CsRb3Gd4Se8 (R-3m) | HSE06 (remark: doubtful: it includes the strain energy of another functional's geometry) | E_mix (ref. RbGdSe2 and CsGdSe2, both R-3m): 3.808 meV per atom